Calculated properties

| Crystal | Space group | System | Theory | Remark | Result |
|---|---|---|---|---|---|
| SrPbZn2O2S2 | No. 156 | isolated sheet, 1 layer | r²SCAN+rVV10 | - | mean electron effective mass 0.69 electron masses |
| CsInF3 | R-3 | - | HSE06 hybrid DFT | - | theoretical widest gap near the Fermi level 3.949 eV; theoretical gap between filled and empty levels 3.949 eV |
| Rh5Ga2Ge | Pbam | neutral Ga vacancy, 32-atom cell | r2SCAN meta-GGA | - | mean outward shift of the defect site's first shell of neighbours -0.017 Å; largest shift of a host atom 0.108 Å |
| LiNbO3-type ZnTiO3 | - | Cd_Ti, 1 in 8 | SevenNet-0 (machine-learned potential) | - | substitution energy 8.7 eV |
| InGa4As2Sb3 (100) | No. 119 | 4.3 Å film | TM | - | electron affinity 4.0 eV |
| intermetallic Au9Cu8Ag | No. 8 | far pair | MACE-MPA-0 (machine-learned potential) | doubtful: the cell, or its vacuum, may be too small for this result | interaction energy of the pair (negative for attraction) 0.084 eV |
| ZrNi2Si2 | P4/nmm | (100) surface, 3.8 Å film | GGA-PBEsol | - | surface energy 2.1 J/m² |
| Li2HfCl6 | - | S substituting for Cl in a sheet, 1 in 24 | HSE06 hybrid DFT | - | ionization potential 7.9 eV |
| ZrTiSe2Te2 | No. 10 | isolated sheet, 3 layers | DFT-LDA | - | work function 5.3 eV |
| ZrSiO4 | I41/amd | As substituting for Si, 1 in 6 | r2SCAN meta-GGA | - | net spin moment of the cell 1 μB; largest spin moment on one atom 0.211 μB |
| Hf5C4N (001) | No. 87 | 6.9 Å film | HSE06 hybrid DFT | doubtful | work function 3.3 eV |
| potassium copper sulfide KCuS | No. 62 | (001)-oriented surface, 15.5 Å film | HISS | - | theoretical band gap 2.8 eV |
| BaYBi | I4/mmm | - | r2SCAN meta-GGA | - | density of states within about 0.2 eV of the Fermi level 1.304 states/eV per atom |
| manganese iron germanide Mn5FeGe3 | No. 193 | V_Ge^0, 36-atom cell, from the pure elements | HSE06 hybrid DFT | doubtful: it includes the strain energy of another functional's geometry | formation energy 0.0 eV |
| Y4SiSb2 | No. 122 | Hf_Y, 1 in 16 | SevenNet-0 (machine-learned potential) | - | substitution energy 1.1 eV |
| intermetallic Fe2Al3 | No. 139 | - | r2SCAN meta-GGA | - | volume 12 Å³ per atom |
| magnesium titanium tantalum oxide MgTiTa2O8 | No. 5 | V_Ta^0 (6-fold site), 24-atom cell | HSE06 hybrid DFT | - | theoretical widest gap near the Fermi level 2.267 eV; theoretical gap between filled and empty levels 0.237 eV; net spin moment of the cell 5 μB; largest spin moment on one atom 1.001 μB |
| hafnium niobium titanium carbide HfNbTi3C5 | No. 160 | - | HSE06 hybrid DFT | - | density of states within about 0.4 eV of the Fermi level 0.164 states/eV per atom |
| InGeTe3 | - | isolated sheet | HSE06 hybrid DFT | - | electron affinity 4.1 eV |
| In8P6AsSb | Pm | neutral Sb-on-In antisite (site 3 of 8), 32-atom cell | r2SCAN meta-GGA | - | mean outward shift of the defect site's first shell of neighbours 0.071 Å; largest shift of a host atom 0.400 Å |
| intermetallic ScAu (110) | No. 221 | 4.7 Å film | PET-MAD-S 1.6 (machine-learned potential) | - | surface energy 1.2 J/m² |
| intermetallic PdZn3 (100) | No. 139 | 3.7 Å film | r²SCAN+SOC | doubtful | density of states within about 0.2 eV of the Fermi level 0.370 states/eV per atom |
| Mg2Cd3STe4 | No. 44 | - | r2SCAN meta-GGA | - | formation energy -0.8 eV per atom |
| Ta3V7Ge6 | P-62m | In substituting for Ge (next to 2 Ge, 2 Ta and 7 V), 1 in 12 | vdW-DF2 | doubtful: it includes the strain energy of another functional's geometry | substitution energy 1.7 eV |